Computed values

## gaseous ScCl2(OSiMe3)⁻, doublet, anion of: dichloro(trimethylsiloxo)scandium
ωB97X-D3(BJ) results
centre-to-ligand Sc–Cl distance: 2.410 Å
internuclear separation R(Sc–O): 1.951 Å
θ_Cl-Sc-Cl: 123 degrees
smallest chlorine–scandium–oxygen angle: 118 degrees
max. bond angle Cl-Sc-O: 119 degrees